{"compound": "vanadyl trifluoride", "space_group": "Cmc2₁", "method": "r²SCAN+rVV10", "vertical distance between the top and bottom atoms of a layer [Å]": 3.32, "bulk interlayer spacing [Å]": 3.93, "shortest interlayer contact [Å]": 2.83}
{"compound": "InZn₄Sr₂Ge₃", "space_group": "P4̄m2", "system": "(001) surface plane, top layer a half-occupied layer of Zn, then InGe", "method": "DFT-r2SCAN", "workfunction [eV]": 4.22}
{"compound": "YBO₂Se", "space_group": "Cmc2₁", "system": "(110) surface plane, top layer Se, then Y", "method": "DFT-r2SCAN", "surface relaxation Δz of the outer Se atoms (relative to the slab center, outward positive) [Å]": -0.02}
{"compound": "chalcocyanite (copper sulphate)", "system": "(010) surface plane, top layer a half-occupied layer of Cu, then O", "method": "DFT-r2SCAN", "surface energy per unit area [J/m²]": 0.65}
{"compound": "strontium metatantalate", "space_group": "Pnma", "system": "neutral V_Sr center, Sr-rich", "method": "DFT-r2SCAN", "formation energy E_f [eV]": 11.14}
{"compound": "chalcopyrite cadmium germanium phosphide", "space_group": "I4̄2d", "system": "Cd_Ge center", "method": "r²SCAN with HSE06 band edges", "trap level E_t − E_v (0/-) [eV]": 0.06, "trap depth E_c − E_t (0/-) [eV]": 1.61, "trap level E_t − E_v (-/2-) [eV]": 0.46, "trap depth E_c − E_t (-/2-) [eV]": 1.21}
{"compound": "Cr3Si-type triniobium aluminide", "system": "(111) surface plane, top layer 3 Nb, then Al and, on the other side, top layer Al, then 3 Nb", "method": "DFT-r2SCAN", "average surface energy of the two slab faces [J/m²]": 2.18, "isotropic part of the mean tensile surface stress [N/m]": 1.5}
{"compound": "BaAl4S7", "space_group": "Pmn21", "system": "K on Ba's site", "method": "r²SCAN with HSE06 band edges", "photoluminescence linewidth at 300 K for recombination of a conduction-band electron with the defect in charge state 0 [eV]": 0.46}
{"compound": "6H-ZnS", "space_group": "P63mc", "system": "(10-10) surface, ending in ZnS over ZnS", "method": "DFT-r2SCAN", "surface relaxation Δz of the outer S atoms (relative to the slab center, outward positive) [Å]": 0.21}
{"compound": "CaCr(PO4)2", "space_group": "C2/m", "system": "(11-2) surface, ending in O over O", "method": "DFT-r2SCAN", "E − E_VBM of occupied surface states [eV]": 0.17, "azimuthally averaged tensile surface stress [N/m]": 1.1}
{"compound": "MnBa₃Sb₂O₉", "space_group": "C2/c", "system": "(021) surface plane, top layer BaO, then a half-occupied layer of Mn and Ba₂O₆, from the bulk band edges", "method": "r²SCAN+U", "E_vac − E_CBM [eV]": 1.11}
{"compound": "Ga₃Ti₅", "space_group": "P6₃/mcm", "system": "(0001) surface plane, top layer a half-occupied layer of Ti, then Ti₃Ga₃", "method": "DFT-r2SCAN", "local moment on the titanium atoms nearest the surface [μB]": 1.10}
{"compound": "Pd₂Te₃", "space_group": "R3̄m", "method": "r²SCAN+rVV10", "first-neighbor distance r(Pd–Te) [Å]": 2.67}
{"compound": "orthorhombic platinum silicide", "system": "dilute Ba solute", "method": "DFT-r2SCAN", "remark": "it replaces Si; with a chemical potential of -0.44 eV for the replaced atom", "enthalpy of solution from the pure element [eV]": 2.81}
{"compound": "vysotskite (PdS)", "space_group": "P42/m", "system": "(100) surface, ending in Pd over 2 S, from the bulk band edges", "method": "DFT-r2SCAN", "E_vac − E_CBM [eV]": 5.93}
{"compound": "CaF2", "system": "Ni migration by the interstitial mechanism, fluorite-type, charge +2, unpaired electrons: 2", "method": "RPA+ on HSE06's orbitals", "remark": "r2SCAN's value in the smaller cell, where this and the later corrections are taken, differs from the larger cell's by 0.29 eV; this method missed its lab check", "E_mig for diffusion in three dimensions [eV]": 2.19}
{"compound": "alpha-zirconium oxyphosphate", "system": "(101̄) surface plane, top layer ZrO₃, then O", "method": "DFT-r2SCAN", "E − E_VBM of occupied surface states [eV]": 0.27, "azimuthally averaged tensile surface stress [N/m]": 1.3}
{"compound": "K2NiF4-type rubidium tetrachlorocadmate", "system": "Ag_Cd center, in the growth that favours it most", "method": "r²SCAN+rVV10 with HSE06 band edges", "charge-state +3 formation energy (E_F at the VB maximum) [eV]": 0.24, "charge-state +1 formation energy (E_F at the VB maximum) [eV]": -0.17, "charge-state 0 formation energy (E_F at the VB maximum) [eV]": 0.66, "charge-state -1 formation energy (E_F at the VB maximum) [eV]": 2.53}
{"compound": "Cu₄Yb₃Ge₄", "space_group": "Immm", "system": "(121) surface plane, top layer Cu, then Ge", "method": "DFT-r2SCAN", "surface relaxation Δz of the outer Cu atoms (relative to the slab center, outward positive) [Å]": -0.35}
{"compound": "Te₂Se", "space_group": "P6₃mc", "system": "As_Se center, in the growth that favours it most", "method": "r²SCAN+rVV10 with HSE06 band edges", "midgap formation energy [eV]": 0.97}
{"compound": "ordered In₀.₅Ga₀.₅N", "space_group": "I4̄2d", "system": "(101) surface plane, top layer a half-occupied layer of N, then In, from the bulk band edges", "method": "DFT-HSE06", "E_vac − E_CBM [eV]": 4.54}
{"compound": "D023-Ga₃Zr", "system": "dilute Se solute", "method": "DFT-r2SCAN", "remark": "it replaces Ga", "solution enthalpy at the solid solubility limit [eV]": 2.05, "volume difference relative to the pure host [Å³ per solute atom]": 5.3}
{"compound": "monoclinic hafnium dioxide", "space_group": "P2₁/c", "system": "vacancy-mediated Zr diffusion on the Hf sublattice, -4 charge state", "method": "DFT-HSE06", "migration energy along [0 0 1] [eV]": 3.24, "highest saddle-point energy for solute jumps [eV]": 2.08}
{"compound": "Cu2ZnSiSeS3", "space_group": "Pmn21", "system": "random alloy", "method": "DFT-r2SCAN", "ΔH_mix [meV/atom]": 6.5, "interaction parameter of mixing Ω_mix [eV per shared site]": 0.070, "density ρ [g/cm³]": 4.40, "relative volume deviation from Vegard's law [%]": -0.1}